Computed values

NbTlO4 [C2/c] by r2SCAN meta-GGA => volume per atom 12 Å3/atom
LiSr2Co8Al6Si2 [P4/mmm] by r2SCAN meta-GGA => volume per atom 15 Å3/atom
Th2CTe [R-3m] by r2SCAN meta-GGA => volume per atom 25 Å3/atom
Be3NbN3 [P-6m2] by r2SCAN meta-GGA => volume per atom 8 Å3/atom
In4Se3 [Pnnm] by r2SCAN+rVV10 => volume per atom 28 Å3/atom
Bi2GaCu2 [I4/mmm] by r2SCAN meta-GGA => volume per atom 21 Å3/atom
TiZr2Hf2RbN6 [P-3m1] by r2SCAN meta-GGA => volume per atom 13 Å3/atom
Cs2Ge4O9 [P63/m] by r2SCAN meta-GGA => volume per atom 15 Å3/atom
Mg3AsN [Imma] by r2SCANh => volume per atom 15 Å3/atom
Sc9Ba17Li9KSi18 [Pmm2] by r2SCAN+rVV10 => volume per atom 28 Å3/atom
CuHg2Be2InTe6 [C2] by r2SCAN+rVV10 => volume per atom 28 Å3/atom
CoNi2NaO4 [P21/m] by r2SCAN+U+rVV10 => volume per atom 9 Å3/atom
Cu31SmCa16O64 [P-1] by r2SCAN meta-GGA => volume per atom 11 Å3/atom
Ga2PtNa [R-3m] by r2SCAN+rVV10 => volume per atom 19 Å3/atom
ZnCa4O5 [I4/m] by r2SCAN meta-GGA => volume per atom 13 Å3/atom
TaGaO4 [I41md] by r2SCAN meta-GGA => volume per atom 11 Å3/atom